GaAlSb2 (Pmn21) / hybrid DFT (HSE06) / unit-cell edge length a: 4.342 Å / b-axis length: 7.512 Å / lattice constant c: 7.145 Å / mass density: 4.848 g/cm3 / average nearest-neighbor distance ⟨dNN⟩: 2.660 Å / minimum atomic pair distance r_min: 2.657 Å
ZnSc4N3 (P63/mmc), C(N) center (site 2 of 2), 16.7% C / HSEsol / DOS within ~0.4 eV of EF: 0.269 states/eV per atom
Ga2AgInS4 (I4/m) / WC / computed E_gap: 0.22 eV
Sb4S2SeTe3 (Cm), sheet, 1 layer / r2SCAN+D3(BJ) (remark: doubtful) / ionization energy: 6.03 eV
LiHSe (Cc), V(Li)^0 center, 72-atom cell / hybrid DFT (HSE06) / largest atomic spin magnetic moment: 0.044 μ_B
GaCu2CaGe (Imm2), Cu(Ge)^0 center, 25-atom cell / DFT (r2SCAN) / mean outward displacement of first-shell atoms from the defect site: -0.020 Å / maximum change in position of a host atom: 0.083 Å
VOF2 (Pnn2), N(O) center, 1 in 8 / DFT (r2SCAN) / unit-cell edge length a: 5.343 Å / b-axis length: 7.371 Å / lattice constant c: 5.154 Å / d_avg (doped site to nearest atom): 1.557 Å / relative variation of the volume per atom: -1.366 %
ScHfZn2 (P4/mmm), (110) surface, 9.2 Å film / optB88-vdW / DOS within ~0.2 eV of EF: 0.961 states/eV per atom
Sb4Te3 (R-3m), Nb(Sb) center (6-fold site), 1 in 28 / TM (remark: doubtful: the moment doesn't fit the electron count, so bands are partly filled on this k-mesh) / cell spin magnetic moment: 2.253 μ_B / largest atomic spin magnetic moment: 1.370 μ_B
Cd8S5SeTe2 (Pmm2), V(Cd)^0 center (site 1 of 6), 32-atom cell / HSEsol (remark: doubtful) / computed maximum gap around the Fermi energy: 0.786 eV
HgZn2S3 (P21), (110) surface, 7.6 Å film / DFT (r2SCAN) / E_vac − E_CBM: 4.06 eV
SnCu2Cl6 (R-3), two-dimensional crystal, 2 layers / HSE06+D3 / ionization energy: 6.98 eV